Calculated properties

crystal & case & functional & remark & result \\
\hline
gaseous Al(tBu)Cl2 & name: (tert-butyl)dichloroaluminium & PBE0-D3(BJ)//ωB97X-D3(BJ) & not checked against measurements & electron affinity (adiabatic) 1.05 eV; VDE of the anion 2.03 eV \\
gaseous Si(iPr)F2 & name: difluoro(isopropyl)silicon & PBE0-D3(BJ)//ωB97X-D3(BJ) & this method's mean absolute error is over its lab check's limit & electron affinity (adiabatic) 1.54 eV \\
gaseous Y(iPr-fmd)2 & name: bis(N,N'-diisopropylformamidinato)yttrium & ωB97M-V//ωB97X-D3(BJ) & not checked against measurements; a ground state's spin is unsure; more diffuse functions might bind the anion more; the ion is at best metastable & electron affinity (adiabatic) -0.08 eV; VDE of the anion 0.14 eV \\
gaseous CHCHO & - & ωB97M-V//ωB97X-D3(BJ) & not checked against measurements; a species has a lower, rearranged form & electron affinity (adiabatic) 1.76 eV \\
gaseous Hf(NMe2)(OEt) & name: (dimethylamido)(ethoxo)hafnium & ωB97M-V//ωB97X-D3(BJ) & not checked against measurements; more diffuse functions might bind the anion more & electron affinity (adiabatic) 0.01 eV; VDE of the anion 0.15 eV \\
gaseous Al(vinyl) & name: vinylaluminium & CCSD(T)//ωB97X-D3(BJ) & not checked against measurements; more diffuse functions might bind the anion more; the ion is at best metastable & electron affinity (adiabatic) 0.14 eV; VDE of the anion 0.15 eV \\
gaseous Mo(O2CH) & name: (formato)molybdenum & ωB97M-V//ωB97X-D3(BJ) & not checked against measurements; a ground state's spin is unsure & electron affinity (adiabatic) 0.98 eV; VDE of the anion 1.42 eV \\
gaseous InH(NMe3) & name: hydrido(trimethylamine)indium & PBE0-D3(BJ)//ωB97X-D3(BJ) & not checked against measurements; the ion is at best metastable; a dipole-bound anion wouldn't show in this basis & adiabatic electron affinity (optimised anion fragmented but still loosely held together) 0.00 eV \\